Computed values

Calculations on an O atom (bonded to 1 In, 1 Ga and 2 Zn; 2.61 Å from the defect) at an O vacancy holding one H (charge -1; as H on metal; the missing O was bonded to 2 Ga and 1 Zn; nearest metals Ga at 1.4 Å, Ga at 1.4 Å, Zn at 1.9 Å, Ga at 3.8 Å and In at 3.8 Å) in a-InGaZnO4 at a low density of 5.24 g/cm³ with r2SCAN (remark: not checked against measurements; a learned potential made the glass; metals trap two of the electrons, and in HSE06 such forms are almost never as stable as charge +1; without the cell's charged background, about 0.2 eV higher per unit of positive charge; with the core hole its sign may differ) yield an initial-state O 1s binding-energy shift (relative to its element's mean in the defect-free film) of -0.12 eV and an initial-state O 1s binding-energy shift (relative to the same atom without the defect) of -0.09 eV.